DFT results

When CdAsBr [P21/m, no. 11] is calculated with r2SCAN+rVV10, the electron mass within layers is 0.23 m_e, the electron density of states mass is 0.41 m_e, the effective density of conduction states at 300 K is 6.6e+18 per cm³, the distance to the next conduction band is 0.92 eV, the hole mass is 0.94 m_e and the hole mass within layers is 0.68 m_e.

We ran r2SCAN+U+rVV10 on Ni(NO3)2·2H2O [P21/c] and found that its electron mass within layers is 10 m_e, its electron density of states mass is 6.0 m_e, its effective density of conduction states at 300 K is 3.6e+20 per cm³, its distance to the next conduction band of its spin is 0.00 eV, its distance to the conduction bottom of the other spin is 0.07 eV and its hole mass is 3.0 m_e.

When SiNCl [Pca21] is calculated with r2SCAN+rVV10, the electron mass within layers is 0.77 m_e, the electron density of states mass is 0.83 m_e, the effective density of conduction states at 300 K is 1.9e+19 per cm³, the distance to the next conduction band is 0.34 eV, the hole mass is 3.9 m_e and the hole mass within layers is 4.6 m_e.

When AgHg3Cl8 [P-1, no. 2] is calculated with r2SCAN+rVV10, the electron mass within layers is 20 m_e, the electron density of states mass is 12 m_e, the effective density of conduction states at 300 K is 9.9e+20 per cm³, the distance to the next conduction band of its spin is 1.62 eV, the hole mass is 7.5 m_e and the hole mass within layers is 7.1 m_e.

When C16H12Ag2N8 [P-1, no. 2] is calculated with r2SCAN+rVV10, the electron mass within layers is 6.7 m_e, the electron density of states mass is 5.6 m_e, the effective density of conduction states at 300 K is 3.3e+20 per cm³, the distance to the next conduction band is 0.83 eV, the hole mass is 2.6 m_e and the hole mass within layers is 2.3 m_e.

When C10H12FeN6O2PdS4 [P-1] is calculated with r2SCAN+rVV10, the electron mass within layers is 0.59 m_e, the electron density of states mass is 1.0 m_e, the effective density of conduction states at 300 K is 2.6e+19 per cm³, the distance to the next conduction band of its spin is 0.24 eV, the hole mass is 1.0 m_e and the hole mass within layers is 0.67 m_e.

When GdDyS2Br2 [Pmm2, no. 25] is calculated with r2SCAN+rVV10, the electron mass within layers is 5.0 m_e, the electron density of states mass is 11 m_e, the effective density of conduction states at 300 K is 9e+20 per cm³, the distance to the next conduction band of its spin is 0.00 eV, the hole mass is 0.55 m_e and the hole mass within layers is 0.37 m_e.

When AgRe2O8 [P-1] is calculated with r2SCAN+rVV10, the electron mass within layers is 11 m_e, the electron density of states mass is 11 m_e, the effective density of conduction states at 300 K is 9.1e+20 per cm³, the distance to the next conduction band of its spin is 2.65 eV, the distance to the conduction bottom of the other spin is 2.70 eV and the hole mass is 6.1 m_e.